DFT-HSE06 run on Cd3Hg2SSe4 [R3m] finished: computed E_g^dir = 0.564 eV, harmonic mean of the directional hole effective masses = 0.167 m₀
DFT (LDA) run on ScZn2BiO6 [R3] finished: conduction-band effective mass = 0.31 m₀
DFT-HSE06 run on Cs2Sn2Cl5I [Amm2], +2% biaxial strain in the (001) plane, other dimensions held finished: computed E_g^dir = 2.154 eV, strain energy = 4.331 meV/atom, average in-plane stress (σ_xx + σ_yy)/2 (tensile > 0) = 0.849 GPa
PET-OMAD-S (machine-learned potential) run on BaSrMo2O8 [Pm] finished: mean atomic volume = 16.2 A^3/atom